{"formula": "V at the (10-12)[1-210] symmetric tilt grain boundary in hcp Ru", "case": "most stable site, one solute atom per 0.69 nm²", "xc": "DFT-r2SCAN", "d_min(V-Ru) at the V solute [Å]": 2.49, "Bader charge of the V solute [e]": 1.14, "Voronoi cell volume of the V solute [Å³]": 12.6}